m-hafnia, complex formed by the oxygen vacancy and zirconium on the hafnium site, charge -2, on the O site with 4 Hf at 2.14 to 2.25 Å; r²SCAN (remark: the ground state's spin is unsure; the vacancy's electrons may be shared out unevenly); Q_O (Bader, single atom at r = 2.9 Å from the defect centre): -1.36 e; average net Bader charge of 2 oxygen atoms at a distance of 3.1 Å from the defect centre: -1.29 e; average net Bader charge of 2 oxygen atoms at a distance of 3.2 Å from the defect centre: -1.38 e; Q_O (Bader, single atom at r = 3.4 Å from the defect centre): -1.31 e; Q_O (Bader, single atom at r = 3.8 Å from the defect centre): -1.31 e; Q_Hf (Bader, single atom at r = 3.8 Å from the defect centre): 2.62 e